r²SCAN gives 3C-SiC (F-43m) with Bi on 3.12% of the C sites (1.5×10²¹ cm⁻³) (periodic array of neutral dopants, at the undoped r2SCAN lattice, no spin-orbit coupling) (remark: not checked against measurements) a Bloch character of the unfolded band at the Fermi energy of 70 %, a Bi character of the band at the Fermi surface of 5.9 % and a projection of the pristine host band onto the atom the dopant replaces, at the Fermi surface of 0.9 %.
RPBE//r2SCAN+rVV10 predicts that the reaction Hf* + N2H4(g) → Hf(N2H4)* at a top Hf atom (originally bonded to 4 O and 3 Cl) on Cl-terminated (-111) surface of monoclinic HfO2 with 9.2 Cl atoms per nm² (1.31 nm² cell) (remark: not checked against measurements; includes the strain of a crowded layer; may include a rearrangement of the surface) has an energy change on ligand uptake of -3.37 eV.
ωB97M-V without VV10//ωB97X-D3(BJ) predicts that gaseous Ta(NtBu)(OH)2 (name: (tert-butylimido)dihydroxotantalum) has a μ of 0.38 D.
HSE predicts that interstitial platinum in beta-Si3N4 (P63/m) (charge -1, spin 1/2, about C3h symmetry) (remark: this charge is never the stable one) has a sum of N atomic spin populations of 0.50 electrons, a sum of Pt atomic spin populations of 0.37 electrons and a sum of Si atomic spin populations of 0.13 electrons.
HSE gives a substitutional sulfur impurity at the silicon site in 4H-SiC (in its lowest form at each charge) (remark: the same atoms are lower as another defect; not checked against measurements) a ΔE^f (q = +1, E_F = E_v, hydrostatic, ΔV/V_0 = -1.5%) of 31 meV, a ΔE^f (q = +1, E_F = E_v, hydrostatic, ΔV/V_0 = +1.5%) of -36 meV, an E_form(ε_biax = +2%) − E_form(ε_biax = 0), (001) plane, q = +1, E_F = E_V of -117 meV, a formation energy at -1% strain under [100] uniaxial stress relative to the unstrained crystal, charge state +1, energetically most favourable orientation, Fermi level at the valence band maximum of 37 meV and a formation energy at +1% strain under [100] uniaxial stress relative to the unstrained crystal, charge state +1, energetically most favourable orientation, Fermi level at the valence band maximum of -38 meV.
LAK on r2SCAN geometries gives an O atom (bonded to 1 In, 1 Ga and 1 Zn; 2.67 Å from the defect) at an O vacancy (charge 0; the missing O was bonded to 1 In, 1 Ga and 2 Zn; nearest metals Ga at 1.6 Å, Zn at 1.8 Å, In at 2.2 Å, Zn at 2.6 Å and Ga at 3.5 Å) in InGaZnO4 (amorphous, low density, 5.53 g/cm³) (remark: such values missed their lab check; a learned potential made the glass; the sign means little, as η is near 1) a C_Q (e²qQ/h) of ¹⁷O of -5.19 MHz.
HISS predicts that a gallium vacancy defect in ZB GaAs (net spin 1 μB at charge -2 and 0 μB at charge -3) (remark: such barriers missed their lab check, and real ones can be far lower) has a classical e⁻ capture barrier (CCD curve crossing, q_initial = -2) of 0.12 eV, an electron capture barrier from Marcus theory (initial charge state -2) of 0.19 eV and a Marcus hole-capture barrier, q = -3 of 0.33 eV.
B2GP-PLYP-D3(BJ)//ωB97X-D3(BJ) gives the gas-phase dissociative electron attachment e⁻ + Si(iPr)Cl2 → Si(iPr)Cl⁻ + Cl (remark: not checked against measurements) a thermodynamic threshold energy at 0 K of 2.50 eV.
r²SCAN gives an In atom (bonded to 5 O at 2.05 to 2.26 Å) in indium zinc oxide (amorphous, 5 In per 1 Zn) (defect-free, quenched sample 2) (remark: such values missed their lab check, which had only other elements; a learned potential made the glass) a ¹¹⁵In NQCC (C_Q) of -157 MHz and an asymmetry η_Q of the quadrupole coupling tensor of 0.16.
HSE predicts that interstitial titanium in diamond cubic Si (remark: a lower state may be missing; less sure for a partly filled d or f shell; a charge may not be stable; this method missed its lab check) has a (2+/+) level relative to the valence band maximum of 0.13 eV and a (2+/+) level's depth below the conduction band minimum of 1.01 eV. In the lab, Si (Fd-3m) shows a defect level above the valence band of 0.26 eV (for Ti, double donor (+/++), tetrahedral interstitial Ti) and a defect level above the valence band of 0.26 eV (for Ti, double donor (+/++), interstitial).
HSE06 on r2SCAN+rVV10 geometries predicts that vacancy-compensated Ba-doped Pca2₁ HfO2, Ba on 3.12% of cation sites and vacancies on 1.56% of O sites (stress-free, one quasi-random Hf31BaO63 cell, lowest unconstrained path found for polarization reversal in 32 formula units) (remark: not checked against measurements) has a polarization reversal barrier of 64.6 meV per formula unit.
rev-vdW-DF2//r2SCAN+rVV10 predicts that the removal of one surface atom as Mo(g) on F-covered Mo(100) at a coverage of 5.1 F atoms/nm², starting from the clean surface (0.79 nm² cell) (remark: not checked against measurements; an upper bound; r2SCAN+rVV10's magnetism here may be an artefact) has an energy required for removal at the least strongly held site found, any ligands being taken from the surface of 7.00 eV.
RPBE on r2SCAN+rVV10 geometries predicts that Sn adatom on free-standing graphene with a divacancy having 4 edge C atoms substituted by N (remark: not checked against measurements; leaving the opening costs more) has a penetration barrier through the sheet from the landing site of 3.59 eV.
optB88-vdW//rev-vdW-DF2 predicts that dmbd adsorbed on Ru(0001) (dmbd: 2,3-dimethylbutadiene) (remark: the same calculation in rev-vdW-DF2 missed its lab check on binding energies) has an adsorption free energy in the harmonic approximation at 200 °C and 10 Pa of -0.96 eV, an adsorption free energy in the harmonic approximation at 300 °C and 10 Pa of -0.66 eV and an adsorption free energy in the harmonic approximation at 400 °C and 10 Pa of -0.37 eV.
DLPNO-CCSD(T)/CBS//B3LYP-D4 plus ωB97M-V/SMD solvation predicts that the aqueous reaction H3PO4 + Zn(OH)(OIn(OH)2(H2O))(H2O)2 → Zn(OH)(OP(O)(OH)2)(H2O)2 + In(OH)3(H2O) (undissociated molecules at 1 mol/L in pure water, no explicit solvent) (remark: checked against only a few measurements) has a reaction Gibbs energy Δ_rG at 25 °C of -15.4 kJ mol⁻¹.
PBE0-D3(BJ)/SMD//B3LYP-D4 gives the aqueous cleavage of the Si-N bond of Si(NHSiH3)2F-NHSiH3 (a cluster model of silicon nitride) by water (helped by H2PO4⁻) (3 further explicit waters, etchant at 1 mol/L, associative path) (remark: this method missed its lab check) a ΔG(separated reactants → adduct IM3) at 25 °C of 7.1 kJ mol⁻¹, a G_rel of the 4th intermediate (adduct, 25 °C, separated reactants as reference) of 12.0 kJ mol⁻¹, a ΔG(isolated reactants → Si–N cleavage TS4) at 25 °C of 20.4 kJ mol⁻¹ and a relative free energy of the product complex (PC) at 25 °C, with the sum of the isolated reactants set to zero of -0.4 kJ mol⁻¹.
RPBE ΔSCF on r2SCAN+rVV10 geometries predicts that a surface Ru atom (bonded to H, 6 Al and 4 Ru; level with the adsorbate-free surface's top heavy atom; one of 2 alike) beside intact adsorbed Al(NMe2)3 on clean (110)-oriented RuAl surface (coverage 1.00 per nm²) (remark: its lab check passed, but had no case like this) has a XPS chemical shift of Ru 3d5/2 from the substrate component of -0.08 eV.
LAK on r2SCAN geometries predicts that a Zn atom (bonded to 4 O; 3.60 Å from the defect) at an O vacancy (charge 0; the missing O was bonded to 3 In; nearest metals In at 1.7 Å, In at 1.8 Å, In at 2.2 Å, In at 3.2 Å and Ga at 3.6 Å) in In-Ga-Zn oxide (amorphous, 3:1:1 metal atomic ratio) (remark: such values missed their lab check; a learned potential made the glass) has a ⁶⁷Zn quadrupole coupling C_Q (eQV_zz/h) of 23.0 MHz.
B2GP-PLYP-D3(BJ)//ωB97X-D3(BJ) gives the reaction GeF(OH)(g) + e⁻ → GeF(g) + OH⁺(g) + 2e⁻ (remark: not checked against measurements) a thermodynamic threshold energy at 0 K of 17.55 eV.
r2SCAN+rVV10 gives a free-standing (010) slab of polar orthorhombic (Pca21) ZrO2 with 6 cation layers (polar axis c, with 2 × (O replaced by NH) on each face per 27 Å² cell) (remark: not checked against measurements; sensitive to the arrangement of H; the k-mesh can miss a band edge) an ionisation energy (mean of both faces) of 5.61 eV, a χ (mean of both faces) of 1.94 eV and a calculated band gap (counting any surface states) of 3.67 eV.
PBE0-D3(BJ)/SMD//B3LYP-D4 with no outer waters gives the complexation reaction [MoO4]²⁻ + C6H6O = [MoO3(C6H5O)(OH)]²⁻ in water (ligand, in any protonation state: phenolate) (remark: not checked against measurements, and ωB97M-V/SMD's mean absolute error on binding constants is 8.1 log units) a log K at 25 °C of -11.0.
transition-state theory on r2SCAN+rVV10 gives the reaction [C5H7O2]* + MoO2Cl2 → Cl* + [C5H7O2]MoO2Cl* at a full inhibitor layer of acetylacetone (enol) (bound by Hacac + OH* → C5H7O2* + H2O; 2.0 per nm²), less one molecule per cell, on a-TiO2 slab with 4.1 surface OH per nm² (1.46 nm² cell, gas at 10 Pa) (remark: not checked against measurements; one patch of a glass that a learned potential made; with estimated vibrations) a log10 of the prefactor of the reaction from the adsorbed state in s⁻¹ at 400 °C of 13.2 and a decadic logarithm of the rate coefficient in s⁻¹ for reaction out of the adsorbed state at 400 °C of 3.9.
LC-ωPBE-D3(BJ)/SMD//B3LYP-D4 predicts that the reaction in which HO2⁻ in water oxidizes the silicon–silicon bond of the Si model cluster Si(OH)3-SiH3 (3 further explicit waters, etchant at 1 mol/L, multistep oxidation) (remark: this method missed its lab check; the change with temperature is unreliable) has a decadic logarithm of the Eyring–Polanyi rate per bond in s⁻¹ at 80 °C with etchant at 1 mol dm⁻³ of 4.5.
ωB97M-V/SMD//B3LYP-D4 predicts that the first transition state in the aqueous cleavage of the Si-C bond of Si(OH)3-CH2OH (a cluster model of a low-k film, as made or after a plasma) by HF (3 further explicit waters, etchant at 1 mol/L, associative path; at this point: Si-F forms and 3 H transfers) has a Wiberg bond index of the Si–C bond to the leaving group of 0.74, an IAO atomic charge at the Si centre of 1.79 e, an IAO charge q(C) of the leaving atom of -0.48 e and a Si-F Wiberg bond order (forming bond) of 0.32.
optB88-vdW//rev-vdW-DF2 gives adsorbed Al(CH3CH(CH2)CH3)Cl2 on the Al-terminated (110) facet of Al3Ti (remark: the same calculation in rev-vdW-DF2 missed its lab check) a ΔE_ads (negative for stable adsorption) of -1.94 eV and a formation energy referenced to solid Al and gas-phase CH4, HCl and H2 of -1.80 eV.
DD-PBE0 on HSE06 geometries predicts that nitrogen on the gallium site in wurtzite GaN (charge +1, spin 1/2, about C3v symmetry, nucleus: Ga with 4 N at 1.93 to 1.94 Å, 4.9 Å from the atom with the most spin) has a ⁶⁹Ga quadrupole coupling constant of 5.44 MHz and a net spin within the atom's Voronoi cell of 0.001 electrons.
HSE06 on r2SCAN geometries gives a single Ru impurity atom in fluorosilicate glass (FSG) (SiOF) with 7% F (mean over cells' lowest sites) (remark: not checked against measurements; the glass is a bond-switching model) a (2+/+) level relative to the valence band maximum of 2.20 eV, a (+/0) level relative to the valence band maximum of 4.75 eV and a (0/−) level relative to the valence band maximum of 5.66 eV.
GGA-PBEsol predicts that rutile TiO2 with 1 Ti replaced by Sn in a supercell of 8 formula units ((110) film at +2% biaxial strain, space group Cm, the ideal rutile cell's axes a ≤ b) (remark: not checked against measurements; the cell is polar, so this may be a frozen ferroelectric's response; undoped rutile TiO2 comes out much too soft; includes local shifts around the defects) has an ionic contribution to the polarization based on formal charges of 11.6 μC/cm2.
rev-vdW-DF2 predicts that CHC(O)CF(O)O* on Cu(111) has a shortest C–Cu bond length between adsorbate and surface of 1.98 Å, a shortest O–Cu bond length between adsorbate and surface of 2.01 Å, an internal C-H bond length of the adsorbate of 1.10 Å, a longest C–C bond in the adsorbed species of 1.58 Å, a maximum C–O bond distance in the adsorbate of 1.40 Å and an internal C-F bond length of the adsorbate of 1.37 Å.
r2SCAN+rVV10 gives isobutene adsorbed on α-cristobalite SiO2(101) with 4.9 single silanols per nm² (coverage 0.61 per nm², intact) a Bader charge on the adsorbate (net, positive for electron loss) of 0.05 e and an E_vac(after adsorption) − E_vac(before adsorption) of -0.17 eV.
HSE predicts that the N_O defect in a-Ga-Zn-O (Ga/Zn = 1/1) (at an O site originally bonded to Ga at 1.83 Å, Ga at 1.84 Å, Zn at 1.98 Å) (remark: a learned potential made the glass; not checked against measurements, and a related check on crystals missed; one site in one model) has a (+/−) level relative to the valence band maximum of 1.09 eV.
r²SCAN predicts that wz-GaN with a cation-site La concentration of 33.3% ((0001) film at -2% biaxial strain, one quasi-random Ga32La16N48 cell, single domain) (remark: not checked against measurements; functionals disagree widely) has a piezoelectric coefficient e33 of 0.17 C/m2.